DFT results

HSE06 predicts that BaSr2Mg (space group Fm-3m) has a bulk modulus of 13 GPa. vdW-DF2 gives HfWS2Te2 (space group P-6m2) a volume of 26.6 Å³ per atom. LDA predicts that LiYAuTl (space group F-43m) has a shear modulus (Hill average) of 43.09 GPa, a Young's modulus (Hill average) of 111.5 GPa, an elastic constant C11 of 121.1 GPa, an elastic constant C12 of 74.40 GPa and an elastic constant C44 of 64.92 GPa. LDA (VWN) predicts that Cd2Al2S2Se3 (space group P-3m1) has a calculated smallest direct gap of 0.549 eV. MACE-MPA-0 (machine-learned potential) gives orthorhombic Ti8Pb3Ge (space group Imm2) a volume of 18.3 Å³ per atom. PBEsol predicts that rhombohedral Mo2SSe2Te (space group R3m) ((0001) in-plane biaxial strain of -1.2%) has a calculated band gap of 0.71 eV. PBE0 gives tetragonal CsLiZnS2 (space group I-4m2) a highest zone-centre vibration of the computed cell of 428.7 cm⁻¹. PBEsol gives cubic Sc3AlN4 (space group Pm-3m) (under uniaxial strain of -0.75% in the [001] direction) a volume of 10.5 Å³ per atom. HSE06 predicts that rhombohedral hafnium indium carbide (space group R-3m) has a lowest optical phonon at the zone centre (negative if imaginary) of 83.19 cm⁻¹. PBEsol gives rhombohedral HfTiN2 (space group R-3m) (remark: doubtful: it relaxed to a cell whose proportions differ from the given one's by over 8%) a volume of 10.4 Å³ per atom. LDA predicts that monoclinic La3Bi6Sb2As (space group C2/m) (remark: doubtful: it includes the strain energy of another functional's geometry) has a formation energy of -0.62 eV per atom. r2SCAN gives orthorhombic InB4P3As2 (space group Imm2) a formation energy of -0.12 eV per atom. GAM gives rhombohedral Ba2La4SO7 (space group R3m) ((0001) in-plane biaxial strain of +3%) a volume of 23.2 Å³ per atom. PBEsol gives tetragonal Ag2CuPS4 (space group I-4) an elastic constant C13 of 65.87 GPa, an elastic constant C33 of 85.36 GPa, an elastic constant C44 of 14.33 GPa, a Poisson's ratio (Hill average) of 0.402 and a longitudinal speed of sound in a polycrystal of 4.534 km/s. PBEsol predicts that tetragonal VNb2 (space group I4/mmm) (at the lattice parameters of VMo2) (remark: without LO-TO splitting) has a highest zone-center phonon of 245 cm⁻¹. LDA predicts that OsP4 (space group C2221) has a calculated smallest direct gap of 1.012 eV. Measurements on OsP4 (h, triclinic, P-1) find a band gap of 0.6 eV (powder, 450 to 500 K, thermal gap, twice the resistivity activation energy, resistivity vs temperature). GFN1-xTB (tight binding) gives monoclinic SnSi3 (space group Cm) ((001) in-plane biaxial strain of +1.5%) a volume of 24.5 Å³ per atom. PET-OMat-S (machine-learned potential) gives rhombohedral In5N4P (space group R3m) (under uniaxial strain of -1.5% in the [0001] direction) an energy relative to the unstrained cell of 2.105 meV/atom and a uniaxial stress, positive in tension of -2.479 GPa. AM05 gives Zr2NbC2N (space group P-3m1) (remark: doubtful: it includes the strain energy of another functional's geometry) a formation energy of -1.16 eV per atom. SevenNet-0 (machine-learned potential) gives monoclinic La6AsP3Se2 (space group C2) a volume of 28.3 Å³ per atom. r2SCAN predicts that tetragonal magnesium selenide (space group P4_2/mnm) ((100) in-plane biaxial strain of -0.8%) has a static dielectric constant of 6.5. PBEsol+DMFT gives hexagonal Mo2P3 (space group P-6m2) a largest lasting moment of a d shell in the paramagnet of 0.084 μB, a largest instantaneous moment of a d shell of 1.728 μB and a mass enhancement of the quasiparticles of 1.082. vdW-DF2 gives NiAs-type BaO (space group P63/mmc) (-2% biaxial strain in the (10-10) plane) a calculated band gap of 2.47 eV. Experimentally, unstrained BaO (Fm-3m) has a band gap of 3.8 eV. PBEsol predicts that LaAuGa2 (space group R-3m) has an elastic constant C13 of 54.79 GPa, an elastic constant C33 of 94.10 GPa, an elastic constant C44 of 49.90 GPa, a Poisson's ratio (Hill average) of 0.299, a longitudinal speed of sound in a polycrystal of 3.830 km/s and a transverse speed of sound in a polycrystal of 2.052 km/s.